DFT results

MS2 run on Al5As2Sb3 in Cm, (010) facet, t_film = 8.4 Å finished: ionization potential = 5.31 eV
r2SCAN+D3(BJ)-ATM run on LaTiNbO6 in C2, F substituting for O (site 2 of 6), 1 in 24 (remark: doubtful: it includes the strain energy of another functional's geometry) finished: substitution energy = 0.14 eV
PBEsol+D3 run on In4GaAlAs6 (indium gallium aluminum arsenide) in Pm, neutral H at an interstitial site, 24-atom supercell, elemental reference states (remark: doubtful: it includes the strain energy of another functional's geometry) finished: E_f = 1.10 eV
HSE12s run on CaMg8Al4 intermetallic in C2/m, neutral Mg antisite on the Al site, periodic cell with 26 atoms finished: D(E) averaged from about 0.4 eV below to about 0.4 eV above EF = 0.351 states/eV per atom
BEEF-vdW run on CsTiTe2 (cesium titanium telluride) in C2/c, (001) facet, t_film = 11.8 Å finished: net magnetic moment μ = 0.25 μB per atom
r2SCAN+SOC run on Y6As2PTe3 in P-1, Se-on-Te substitution (site 2 of 2), 1/9 substitution finished: D(E) averaged from about 0.4 eV below to about 0.4 eV above EF = 0.338 states/eV per atom
rev-vdW-DF2 run on BiSbS3 in C2/m finished: calculated smallest valence-to-conduction band gap at the same k-point = 0.592 eV
DFT (r2SCAN) run on Co2Pt3NiCu2 intermetallic in P-1 finished: D(E) averaged from about 0.4 eV below to about 0.4 eV above EF = 0.721 states/eV per atom, spin polarization near EF = -55.21 %, maximum atom-resolved spin moment = 2.089 μB